First-principles data

crystal & symmetry & system & theory & remark & result \\
\hline
Ti5Ge3 & #69 & point defect Ge_{Ti}⁰ (14-fold site), cell size N_atoms = 32 & DFT-PBEsol & - & electronic density of states near the Fermi level (within about 0.4 eV) 0.917 states/eV per atom \\
NbGe2 & P3212 & Pt substituting for Ge, 1 in 18 & DFT-r2SCAN & - & electronic density of states near the Fermi level (within about 0.4 eV) 0.355 states/eV per atom \\
Hf6TiN7 & #166 & point defect O_{N} (site 2 of 4), 4.76% O doping & r²SCAN-L & - & electronic density of states near the Fermi level (within about 0.4 eV) 0.333 states/eV per atom \\
Sn2Ge4Te7 & #166 & - & BEEF-vdW & - & electronic density of states near the Fermi level (within about 0.4 eV) 0.438 states/eV per atom \\
Au3In4 & #220 & point defect In_{Au}⁰, cell size N_atoms = 28 & DFT-r2SCAN & - & electronic density of states near the Fermi level (within about 0.4 eV) 0.328 states/eV per atom \\
RuRh5Pd2 & I4/mmm & neutral Ru vacancy, 32-atom cell & DFT (LDA) & - & electronic density of states near the Fermi level (within about 0.4 eV) 1.372 states/eV per atom \\
La2CoPdC & #123 & - & DFT-PBEsol & - & electronic density of states near the Fermi level (within about 0.4 eV) 0.550 states/eV per atom \\
HfZrBi & I4mm & neutral Zr-on-Bi antisite, 27-atom cell & DFT-r2SCAN & - & electronic density of states near the Fermi level (within about 0.4 eV) 0.777 states/eV per atom \\
Mo2Ga2C & P63/mmc & O substituting for C, 25% O & GAM & doubtful: the cells may differ in a second way, such as a distortion that only some of them made, so their differences needn't come from the stated change & electronic density of states near the Fermi level (within about 0.4 eV) 0.473 states/eV per atom \\
TiIr4Zn2Ga & #123 & point defect Hf_{Ti}, site fraction 1/4 & r²SCAN+SOC & - & electronic density of states near the Fermi level (within about 0.4 eV) 0.198 states/eV per atom \\
SrAu2Ag2 & #139 & point defect In_{Ag}, site fraction 1/10 & DFT-PBEsol & - & electronic density of states near the Fermi level (within about 0.4 eV) 0.376 states/eV per atom \\
Ti4C2PSe & #187 & - & r²SCAN+SOC & - & electronic density of states near the Fermi level (within about 0.4 eV) 0.410 states/eV per atom \\
BaSrMg4 & #216 & point defect V_{Ba}⁰, cell size N_atoms = 24 & rMS-RPBEl & - & electronic density of states near the Fermi level (within about 0.4 eV) 0.816 states/eV per atom \\
Ti3Zn2O & #213 & point defect Ga_{Zn}, site fraction 1/8 & vdW-DF2 & - & electronic density of states near the Fermi level (within about 0.4 eV) 0.841 states/eV per atom \\
TiIr2Ga & #139 & point defect Ir_{Ga}⁰, cell size N_atoms = 32 & DFT-HSE06 & - & electronic density of states near the Fermi level (within about 0.4 eV) 0.254 states/eV per atom \\
Ti2W3C2N3 & #156 & point defect F_{C} (next to 6 W), site fraction 1/8 & DFT-HSE06 & - & electronic density of states near the Fermi level (within about 0.4 eV) 0.227 states/eV per atom; spin polarisation in the vicinity of the Fermi level -9.58 %; net spin magnetic moment per cell 6.463 Bohr magnetons; maximum local spin moment 0.617 Bohr magnetons \\